{"formula": "Ag1 S3 Sb1", "sg": "C2/m", "xc": "r2SCAN", "E_f [eV/atom]": -0.15}
{"formula": "ScHfCu", "sg": "P4/nmm", "xc": "r2SCAN", "E_f [eV/atom]": -0.13}
{"formula": "TaWNb2Si4P4", "sg": "I4mm", "xc": "RPA@r2SCAN", "E_f [eV/atom]": -0.55}
{"formula": "Al2 Au1 Zr2", "sg": "P4/mbm", "xc": "r2SCAN+SOC", "remark": "doubtful: it includes the strain energy of another functional's geometry", "E_f [eV/atom]": -0.67}
{"formula": "LaNi2SbN", "sg": "Cmcm", "xc": "PBEsol", "E_f [eV/atom]": -0.72}
{"formula": "Ca2 Ge1 In2 Sr1", "sg": "Cmcm", "xc": "rev-vdW-DF2", "remark": "doubtful: it includes the strain energy of another functional's geometry", "E_f [eV/atom]": -0.51}
{"formula": "anti-B-sesquioxide-type magnesium nitride", "xc": "PBEsol", "E_f [eV/atom]": -0.73, "experimental value": "Mg3N2 (Ia-3): formation enthalpy = -461.2 kJ/mol (298 K)"}
{"formula": "SrAu3", "sg": "R-3m", "xc": "LDA", "remark": "doubtful: it includes the strain energy of another functional's geometry", "E_f [eV/atom]": -0.48}
{"formula": "Hf2 Se4 Ta1 Te2", "sg": "C2/m", "case": "nanosheet, 1-layer", "xc": "r2SCAN+D3(BJ)", "E_f [eV/atom]": -1.02}
{"formula": "Co8 Ge1 Si3", "sg": "Pm", "xc": "r2SCAN", "remark": "doubtful", "E_f [eV/atom]": -0.25}
{"formula": "In5 Ta1 Ti6", "sg": "Cmmm", "xc": "OFR2", "remark": "doubtful: it includes the strain energy of another functional's geometry", "E_f [eV/atom]": -0.17}
{"formula": "Cs1 O2 Tl1", "sg": "R-3m", "xc": "MACE-MPA-0+D3(BJ) (machine-learned potential)", "E_f [eV/atom]": -1.15}